Calculated properties

α-cristobalite SiO₂(101) surface with 4.9 single silanol groups/nm², reaction O-SiH2(NHtBu)* + NH2 → O-SiH(NHtBu)* + NH3 (hydrogen abstraction by a radical; following O-H* + SiH2(NHtBu)2 → O-SiH2(NHtBu)* + tBuNH2; the grafted Si is bonded to one O of the surface), 1.63 nm² cell
functional: transition-state theory on HSE06-D3(BJ)//r²SCAN+rVV10 with a ωB97M-V cluster correction
remark: not checked against measurements; depends by tenths of an eV on whether the radical is hydrogen-bonded; depends on whether the radical takes a hydrogen bond
log10 of the gas-surface reaction rate per available site (s⁻¹) at a reactant partial pressure of 1 Torr and 100 °C: 2.0
log10 of the gas-surface reaction rate per available site (s⁻¹) at a reactant partial pressure of 1 Torr and 200 °C: 2.4
log10 of the gas-surface reaction rate per available site (s⁻¹) at a reactant partial pressure of 1 Torr and 300 °C: 2.6
log10 of the gas-surface reaction rate per available site (s⁻¹) at a reactant partial pressure of 1 Torr and 400 °C: 2.8
log_10 k(100 °C) for barrier crossing by the adsorbed reactant (k in s⁻¹): 6.1
log_10 k(200 °C) for barrier crossing by the adsorbed reactant (k in s⁻¹): 7.6

GaN(0001):H, reaction N2H4(g) + H* → N2H3* + H2(g) (exchange with a surface group; the molecule's H atom bonds to the surface group's H atom, and the rest of the molecule stays on the surface) at a surface Ga atom, H on three top atoms in four, 1.05 nm² cell
functional: transition-state theory on rev-vdW-DF2//r²SCAN+rVV10
remark: not checked against measurements
log10 of the rate in s⁻¹ per unoccupied site for gas-phase reactant at 1 Torr crossing the barrier at 700 °C: 3.7
log10 of the rate in s⁻¹ per unoccupied site for gas-phase reactant at 1 Torr crossing the barrier at 900 °C: 3.4
log10 of the rate in s⁻¹ per unoccupied site for gas-phase reactant at 1 Torr crossing the barrier at 1100 °C: 3.2
log₁₀ of the first-order rate constant for crossing the barrier from an intermediate, in s⁻¹, at 700 °C: 5.9
log₁₀ of the first-order rate constant for crossing the barrier from an intermediate, in s⁻¹, at 900 °C: 7.2
log₁₀ of the first-order rate constant for crossing the barrier from an intermediate, in s⁻¹, at 1100 °C: 8.1

H-covered Ge(111), reaction SnCl2(g) + H* → SnHCl2* (insertion in a surface bond) at a surface Ge atom, 1.25 nm² cell
functional: transition-state theory on HSE06-D3(BJ)//r²SCAN+rVV10 with a CCSD(T) cluster correction
remark: not checked against measurements
log10 of the rate in s⁻¹ per unoccupied site for gas-phase reactant at 1 Torr crossing the barrier at 300 °C: -6.6
log10 of the rate in s⁻¹ per unoccupied site for gas-phase reactant at 1 Torr crossing the barrier at 400 °C: -5.4
log10 of the rate in s⁻¹ per unoccupied site for gas-phase reactant at 1 Torr crossing the barrier at 500 °C: -4.5
base-10 logarithm of the rate constant (s⁻¹) at 300 °C, with the adsorbed state as the initial state: -0.1
base-10 logarithm of the rate constant (s⁻¹) at 400 °C, with the adsorbed state as the initial state: 1.8
base-10 logarithm of the rate constant (s⁻¹) at 500 °C, with the adsorbed state as the initial state: 3.1

amorphous HfO2 with 6.7 OH per nm², reaction O-AlCl2* + H2O → O-AlCl(OH)* + HCl (co-reactant's ligand exchange; following O-H* + AlCl3 → O-AlCl2* + HCl; the grafted Al is bonded to one O and one OH of the surface), 1.19 nm² cell
functional: transition-state theory on r²SCAN+rVV10
remark: this method missed its lab check on barriers; a lower path may exist; one patch of a glass that a learned potential made; the barrier may be largely the molecule's release from another site; the products lie above the transition state
log10 of the gas-surface reaction rate per available site (s⁻¹) at a reactant partial pressure of 1 Torr and 200 °C: -0.5
log10 of the gas-surface reaction rate per available site (s⁻¹) at a reactant partial pressure of 1 Torr and 300 °C: -0.1
log10 of the gas-surface reaction rate per available site (s⁻¹) at a reactant partial pressure of 1 Torr and 400 °C: 0.3
log_10 k(100 °C) for barrier crossing by the adsorbed reactant (k in s⁻¹): -2.5
log_10 k(200 °C) for barrier crossing by the adsorbed reactant (k in s⁻¹): 0.9
log_10 k(300 °C) for barrier crossing by the adsorbed reactant (k in s⁻¹): 3.1

otherwise adsorbate-free InN(10-10) surface, reaction NH3(g) + C2H5* → NH2* + C2H6(g) (exchange with a surface group; the molecule's H atom bonds to the surface group's C atom, and the rest of the molecule stays on the surface) at a surface In atom, a neighbouring N bears H, 1.61 nm² cell
functional: transition-state theory on HSE06-D3(BJ)//r²SCAN+rVV10
remark: not checked against measurements; the barrier may be largely the molecule's release from another site
log10 of the rate in s⁻¹ per unoccupied site for gas-phase reactant at 1 Torr crossing the barrier at 400 °C: 1.2
log10 of the rate in s⁻¹ per unoccupied site for gas-phase reactant at 1 Torr crossing the barrier at 550 °C: 1.4
log10 of the rate in s⁻¹ per unoccupied site for gas-phase reactant at 1 Torr crossing the barrier at 700 °C: 1.5
base-10 logarithm of the rate constant (s⁻¹) at 400 °C, with the adsorbed state as the initial state: 1.4
base-10 logarithm of the rate constant (s⁻¹) at 550 °C, with the adsorbed state as the initial state: 3.5
base-10 logarithm of the rate constant (s⁻¹) at 700 °C, with the adsorbed state as the initial state: 4.9

Si(100)(2×1) with two H atoms per dimer (one on each Si), etch step Br2(g) → Br (held as an anion, near the surface but with no covalent bond to it) + Br (on a further Si and a further Si), with the surface's Si-Si parted (the first reaction of Br2 near the Si-Si back bond of (*Si)2(*SiH)SiBr), 1.18 nm² cell
functional: transition-state theory on RPBE//r²SCAN+rVV10
remark: r2SCAN+rVV10 missed its lab check on barriers; another bond may react more easily
log10 of the forward rate per vacant site (s⁻¹) from the gas at a reactant partial pressure of 1 Torr and 25 °C: -10.0
log10 of the forward rate per vacant site (s⁻¹) from the gas at a reactant partial pressure of 1 Torr and 250 °C: -5.0
log10 of the forward rate per vacant site (s⁻¹) from the gas at a reactant partial pressure of 1 Torr and 600 °C: -2.2

TiN(111), with a full layer of NH in the places of the next N, etch step *NH + HF(g) → F (on 1 Ti) + *NH-H (HF splitting its H-F bond), 0.93 nm² cell
functional: transition-state theory on r²SCAN+rVV10
remark: not checked against measurements; a lower path may exist; a surface atom is also pulled from its site
base-10 logarithm of the forward rate per unoccupied site in s⁻¹, from the gas at 1 Torr, 25 °C: -3.5
base-10 logarithm of the forward rate per unoccupied site in s⁻¹, from the gas at 1 Torr, 250 °C: -0.9
base-10 logarithm of the forward rate per unoccupied site in s⁻¹, from the gas at 1 Torr, 600 °C: 0.5
base-10 logarithm of the forward rate constant in s⁻¹ at 25 °C, with the adsorbed state as the initial state: -1.4
base-10 logarithm of the forward rate constant in s⁻¹ at 250 °C, with the adsorbed state as the initial state: 4.4
base-10 logarithm of the forward rate constant in s⁻¹ at 600 °C, with the adsorbed state as the initial state: 7.5

C(100)-(2×1):H diamond, singly H-terminated dimer atoms, etch step (*C)2(*CH)CH + H(g) → (*C)(*CH)CH2 + *C• (H• breaking the C-C back bond), 1.01 nm² cell
functional: transition-state theory on ωB97M-V//r²SCAN+rVV10 with a CCSD(T) cluster correction
remark: this method missed its lab check on barriers; semilocal DFT tends to lower or remove radicals' barriers
base-10 logarithm of the forward rate per unoccupied site in s⁻¹, from the gas at 1 Torr, 25 °C: -26.6
base-10 logarithm of the forward rate per unoccupied site in s⁻¹, from the gas at 1 Torr, 250 °C: -13.1
base-10 logarithm of the forward rate per unoccupied site in s⁻¹, from the gas at 1 Torr, 600 °C: -5.9